Compound; Case; Theory; Remark; 1σ width of the Zn 2p core-level shift (CLS) distribution for the 10 sites where that species is Zn [eV]
amorphous Ga-Zn-O with Ga:Zn = 1:1; nearest metal to an H on metal at an O vacancy holding one H (charge +1); r2SCAN ΔSCF; "not checked against measurements; a learned potential made the glass; some sites include a lasting rearrangement of the glass"; 0.25